formula, space group, case, functional, result
AlB2, P6/mmm, "(10-11) surface, slab: large", the study of adsorption in BEEF-vdW (on RPBE's structures), BEEF-vdW ensemble spread of the H* binding energy 0.13 eV
rock-salt hafnium nitride(100), "Fm-3m, cubic", -, the study of adsorption in BEEF-vdW (on RPBE's structures), BEEF-vdW ensemble spread of the H* binding energy 0.18 eV
cubic Nb₃Al₂N(211), "P4₁32, cubic", slab: large, the study of adsorption in BEEF-vdW (on RPBE's structures), BEEF-vdW ensemble spread of the H* binding energy 0.15 eV
trigonal Co₂Ni₇(0001), "P-31m, trigonal", -, the study of adsorption in BEEF-vdW (on RPBE's structures), BEEF-vdW ensemble spread of the H* binding energy 0.08 eV; BEEF-vdW ensemble spread of the S* binding energy 0.17 eV; spread of the difference between the H* and S* binding energies across the BEEF-vdW ensemble 0.13 eV
orthorhombic Mo₃NiB₃(130), "Cmcm, orthorhombic", -, the study of adsorption in BEEF-vdW (on RPBE's structures), BEEF-vdW ensemble spread of the H* binding energy 0.07 eV; Bayesian error estimate for the CO adsorption energy (BEEF-vdW) 0.18 eV; BEEF-vdW ensemble uncertainty in the adsorption energy difference between H and CO 0.15 eV
Ba3Al2Si2, Immm, (001) surface, the study of adsorption in BEEF-vdW (on RPBE's structures), BEEF-vdW ensemble spread of the H* binding energy 0.19 eV; BEEF-vdW ensemble spread of the S* binding energy 0.18 eV; spread of the difference between the H* and S* binding energies across the BEEF-vdW ensemble 0.13 eV
HfTa2N4, Cmcm, "(001) surface, slab: large", the study of adsorption in BEEF-vdW (on RPBE's structures), BEEF-vdW ensemble spread of the H* binding energy 0.09 eV